First-principles data

binary-encounter-Bethe (BEB) theory on Hartree-Fock orbitals with an ωB97M-V threshold run on gaseous RuF6, name: ruthenium hexafluoride (remark: not checked against measurements; its ionization threshold is unsure; Hartree-Fock's electronic state may differ from DFT's) finished: total ionisation cross section σ_ion for 200 eV electrons = 8.31 Å², total ionisation cross section σ_ion for 500 eV electrons = 5.74 Å², total ionisation cross section σ_ion for 1000 eV electrons = 3.72 Å²
r2SCAN+rVV10 run on wurtzite ZnO with 66.7% Mg on the cation sublattice, (0001) film, -2% biaxial strain, Mg32Zn16O48 SQS cell, homogeneous polarization switching via the h-BN-like structure finished: average volume per cation in the transition-state structure = 20.28 Å³, c/a ratio at the transition state = 1.440, calculated E_g (at the transition state) = 3.32 eV
r2SCAN run on amorphous indium-zinc oxide (1:3 In:Zn), O atom (bonded to 1 In and 3 Zn; 3.02 Å from the defect) at an O vacancy holding two H (charge +2; as one H on metal and a hydroxyl; the missing O was bonded to 2 In and 2 Zn; nearest metals Zn at 1.8 Å, Zn at 2.3 Å, In at 2.5 Å, In at 2.6 Å and Zn at 2.8 Å) (remark: not checked against measurements; a learned potential made the glass; without the cell's charged background, about 0.2 eV higher per unit of positive charge; with the core hole its sign may differ) finished: initial-state O 1s core-level binding energy shift relative to the O average in the defect-free film = 0.00 eV, initial-state oxygen 1s core-electron binding energy minus that of the same atom without the defect = 0.18 eV
transition-state theory on rev-vdW-DF2//r2SCAN+rVV10 run on a-SiO2 slab with 4.1 surface OH per nm², MoCl5 adsorbed on a full inhibitor layer of ethanol (bound by EtOH + OH* → C2H5O* + H2O; 3.4 per nm²), slab cell with a surface area of 1.45 nm² (remark: not checked against measurements; one patch of a glass that a learned potential made; the slab has a lower form; with estimated vibrations) finished: log10(k_des/s⁻¹) for molecular desorption at 250 °C = 12.6
r2SCAN run on Ni2Si in Pnma, interstitial Cl (remark: not checked against measurements) finished: relative formation energy of Cl (most stable site = 0) under extreme Ni-rich conditions, at which a native defect forms at no energy cost = 3.78 eV, relative formation energy of Cl (most stable site = 0) under extreme Si-rich conditions, at which a native defect forms at no energy cost = 2.11 eV, E_f − E_f,min for Cl sites at mid-range chemical potentials = 2.66 eV
r2SCAN-D4//PBE0-D3(BJ) run on gas-phase reaction La(SH)3 → La(SH)2 + SH (remark: not checked against measurements) finished: DH_298 (bond dissociation enthalpy) = 385.0 kJ/mol
r2SCAN+rVV10 with HSE06 band edges run on 2H-MoS2 in P63/mmc, interstitial Ti (remark: a lower state may be missing) finished: zero-phonon line energy E_ZPL for capture of a hole by the defect with charge +1 = 1.18 eV, relaxation energy for hole capture in charge state +1 = 0.08 eV, free-to-bound emission linewidth at room temperature (hole capture in charge state +1) = 0.15 eV
LAK run on O interstitial in a stack of monoclinic ZrO2(010) between two TiN(001) electrodes with 5.5 more O per nm², in monoclinic ZrO2, 10.4 Å from the outermost electrode plane at interface 1, 9.2×10¹³ cm⁻² (remark: one site in one model; the defect moves or rebonds away from this site) finished: defect charge q for the Fermi level at that of the electrode = -2 e, ΔN_Bader of the electrode due to the defect (positive for electrons gained) = -0.71, atoms-in-molecules (AIM) net charge on the oxygen atom = -1.31 e